DFT results

With r2SCAN, we obtain for N2 Ti1 Zr3 (Amm2, orthorhombic) a formation energy of -1.37 eV/atom.

With vdW-DF-cx, we obtain for Cd1 N2 Pb1 (I-42d, tetragonal) (remark: without LO-TO splitting) a highest zone-center phonon frequency of 538 cm-1.

With SCAN+rVV10, we obtain for Al1 Ni2 Sr1 (R-3m, rhombohedral) a volume of 19.3 Å³/atom.

With PBEsol, we obtain for In1 Sb1 (Cmcm, orthorhombic) ((010) plane strained biaxially by +3.6%, remaining dimensions unchanged) a density of states within about 0.4 eV of the Fermi level of 0.425 states/eV per atom, an energy relative to the unstrained cell of 22.02 meV/atom and a mean in-plane stress, positive in tension of 2.921 GPa.

With r2SCAN, we obtain for Al1 Cu1 Ga1 (I4mm, tetragonal) a resistivity times mean free path, ρλ (in the basal plane) of 6.210 10⁻¹⁶ Ω m² and a resistivity times mean free path, ρλ (along c) of 6.327 10⁻¹⁶ Ω m².

With HISS, we obtain for InZrCu4 (F-43m) a lowest optical phonon at the zone centre (negative if imaginary) of 102.0 cm⁻¹.

Calculations on Ga4AlP4Sb (Imm2) (-1% biaxial strain in the (001) plane) with GFN1-xTB (tight binding) (remark: without LO-TO splitting) yield a highest zone-center phonon frequency of 426 cm-1.

With optB86b-vdW, we obtain for As1 P1 S4 Y6 (C2/m, monoclinic) a density of states within about 0.4 eV of the Fermi level of 0.383 states/eV per atom.